Computed values

Formula, Theory, Remark, Result
FePt(001)/AlGaAs2(112) [zincblende (110)] Schottky contact, r²SCAN+rVV10 with HSE06 band edges, this method failed a lab check: a barrier's change between two metals on one substrate, electron barrier height 0.85 eV; hole barrier height 0.90 eV
Pt2Ge3(001) on top of ZrSe2(0001), r²SCAN+rVV10, -, minimum distance across the interface d_min 2.50 angstrom; interface dipole potential -0.56 eV
"Lu3Si5/Si(110) Schottky junction, with segregated Pt", r²SCAN with HSE06 band edges, this method failed its lab check, electron barrier height 0.65 eV; hole barrier height 0.47 eV
Hf5Ga3/AlGaN2(000-1) Schottky junction, r²SCAN with HSE06 band edges, this method failed its lab check, electron barrier height 1.81 eV; hole barrier height 2.38 eV
IrSn2/diamond(100) Schottky junction, r²SCAN with HSE06 band edges, this method failed its lab check, electron barrier height 4.45 eV; hole barrier height 0.85 eV
R-3m Sr2NBr(0001) on P3121 BiPO4(0001), r²SCAN+rVV10, -, work of separation (WoS) 0.82 J/m²; minimum distance across the interface d_min 2.65 angstrom; interface dipole potential 0.82 eV
CuAl2(110) on top of CdGeAs2(110), r²SCAN+rVV10, -, minimum distance across the interface d_min 2.42 angstrom; interface dipole potential 0.11 eV
Pt2Sn3/GaN(000-1) Schottky junction, DFT (r2SCAN), -, energy per unit interface area 1.53 J/m²